Calculated properties

| formula | space group | system | functional | remark | result |
|---|---|---|---|---|---|
| Pd2LaGe2 | I4/mmm, no. 139 | - | LDA | - | density of states within about 0.4 eV of the Fermi level 0.591 states/eV per atom |
| 2H-barium manganese trioxide | P6_3/mmc, no. 194 | (11-20) surface plane, 11.5 Å film | PBE | not the ground state | largest spin moment on one atom 2.359 μB |